Computed values

Crystal	Symmetry	Method	Result
Sr2Ag(BO3)2	C2/m	r2SCAN	electron density-of-states effective mass 8.0 m₀; effective density of states for electrons at T = 300 K 5.7e+20 cm⁻³; energy separation to the next conduction band of the same spin 3.62 eV; effective mass of holes 1.0 m₀; hole density-of-states effective mass 6.4 m₀; effective density of states in the valence band at 300 K 4.1e+20 cm⁻³
pseudowollastonite-type BaGeO3	C2/c	r2SCAN	electron density-of-states effective mass 0.46 m₀; effective density of states for electrons at T = 300 K 7.9e+18 cm⁻³; CB1–CB2 separation 1.12 eV; effective mass of holes 13 m₀; hole density-of-states effective mass 13 m₀; effective density of states in the valence band at 300 K 1.2e+21 cm⁻³
C<sub>19</sub>H<sub>14</sub>F<sub>2</sub>O<sub>5</sub>	P-1	r2SCAN+rVV10	electron density-of-states effective mass 10 m₀; effective density of states for electrons at T = 300 K 8.4e+20 cm⁻³; CB1–CB2 separation 0.00 eV; hole density-of-states effective mass 19 m₀; effective density of states in the valence band at 300 K 2e+21 cm⁻³; energy separation between the two highest valence bands 0.04 eV
Cs2ZrAg2Po4	C222	r2SCAN+rVV10	electron density-of-states effective mass 0.70 m₀; effective density of states for electrons at T = 300 K 1.5e+19 cm⁻³; CB1–CB2 separation 0.48 eV; effective mass of holes 0.64 m₀; hole density-of-states effective mass 0.68 m₀; effective density of states in the valence band at 300 K 1.4e+19 cm⁻³
C12H9Cl4NO2	P-1	r2SCAN+rVV10	electron density-of-states effective mass 9.2 m₀; effective density of states for electrons at T = 300 K 7e+20 cm⁻³; CB1–CB2 separation 0.06 eV; effective mass of holes 4.4 m₀; hole density-of-states effective mass 4.4 m₀; effective density of states in the valence band at 300 K 2.3e+20 cm⁻³
cesium lead thorium sulfide (Cs<sub>2</sub>PbThS<sub>4</sub>)	P2/m	r2SCAN+rVV10	electron density-of-states effective mass 0.87 m₀; effective density of states for electrons at T = 300 K 2e+19 cm⁻³; CB1–CB2 separation 0.67 eV; effective mass of holes 0.71 m₀; hole density-of-states effective mass 1.1 m₀; effective density of states in the valence band at 300 K 2.7e+19 cm⁻³
ScO2	C2/m	r2SCAN	electron density-of-states effective mass 5.2 m₀; effective density of states for electrons at T = 300 K 3e+20 cm⁻³; CB1–CB2 separation 0.23 eV; effective mass of holes 2.7 m₀; hole density-of-states effective mass 5.6 m₀; effective density of states in the valence band at 300 K 3.4e+20 cm⁻³
sodium lead manganese fluoride (NaPb<sub>2</sub>MnF<sub>11</sub>)	C2/m	r2SCAN+U	electron density-of-states effective mass 0.67 m₀; effective density of states for electrons at T = 300 K 1.4e+19 cm⁻³; energy separation to the next conduction band of the same spin 0.91 eV; effective mass of holes 4.4 m₀; hole density-of-states effective mass 9.2 m₀; effective density of states in the valence band at 300 K 7e+20 cm⁻³
samarium oxyfluoride	R-3m	r2SCAN	electron density-of-states effective mass 4.8 m₀; effective density of states for electrons at T = 300 K 2.7e+20 cm⁻³; CB1–CB2 separation 1.50 eV; effective mass of holes 2.6 m₀; hole density-of-states effective mass 8.1 m₀; effective density of states in the valence band at 300 K 5.8e+20 cm⁻³
HgMoO4	C2/c	r2SCAN	electron density-of-states effective mass 2.0 m₀; effective density of states for electrons at T = 300 K 6.9e+19 cm⁻³; CB1–CB2 separation 0.08 eV; effective mass of holes 1.6 m₀; hole density-of-states effective mass 2.9 m₀; effective density of states in the valence band at 300 K 1.3e+20 cm⁻³
sodium gallium fluoride (Na<sub>2</sub>GaF<sub>5</sub>)	Cmcm	r2SCAN	electron density-of-states effective mass 0.60 m₀; effective density of states for electrons at T = 300 K 1.2e+19 cm⁻³; CB1–CB2 separation 1.08 eV; effective mass of holes 9.9 m₀; hole density-of-states effective mass 14 m₀; effective density of states in the valence band at 300 K 1.3e+21 cm⁻³
C<sub>16</sub>H<sub>18</sub>Cl<sub>2</sub>O<sub>2</sub>Sn	P-1	r2SCAN+rVV10	electron density-of-states effective mass 3.5 m₀; effective density of states for electrons at T = 300 K 1.6e+20 cm⁻³; CB1–CB2 separation 0.00 eV; effective mass of holes 12 m₀; hole density-of-states effective mass 7.0 m₀; effective density of states in the valence band at 300 K 4.6e+20 cm⁻³
francium zinc fluoride (FrZnF<sub>4</sub>)	I4/mcm	r2SCAN	electron density-of-states effective mass 11 m₀; effective density of states for electrons at T = 300 K 9.1e+20 cm⁻³; energy separation to the next conduction band of the same spin 0.00 eV; effective mass of holes 2.9 m₀; hole density-of-states effective mass 9.0 m₀; effective density of states in the valence band at 300 K 6.8e+20 cm⁻³
Li<sub>3</sub>FeV(P<sub>2</sub>O<sub>7</sub>)<sub>2</sub>	P1	r2SCAN+U	electron density-of-states effective mass 19 m₀; effective density of states for electrons at T = 300 K 2e+21 cm⁻³; energy separation to the next conduction band of the same spin 1.83 eV; energy distance to the bottom of the conduction band of opposite spin 1.27 eV; hole density-of-states effective mass 16 m₀; effective density of states in the valence band at 300 K 1.6e+21 cm⁻³
SrTiTeO<sub>6</sub>	P312	r2SCAN	electron density-of-states effective mass 1.1 m₀; effective density of states for electrons at T = 300 K 2.9e+19 cm⁻³; CB1–CB2 separation 1.10 eV; effective mass of holes 6.7 m₀; hole density-of-states effective mass 14 m₀; effective density of states in the valence band at 300 K 1.3e+21 cm⁻³
thallium erbium protactinium sulfide (Tl<sub>3</sub>Er<sub>3</sub>PaS<sub>8</sub>)	R-3m	r2SCAN+rVV10	electron density-of-states effective mass 3.5 m₀; effective density of states for electrons at T = 300 K 1.6e+20 cm⁻³; energy separation to the next conduction band of the same spin 0.00 eV; effective mass of holes 38 m₀; hole density-of-states effective mass 13 m₀; effective density of states in the valence band at 300 K 1.1e+21 cm⁻³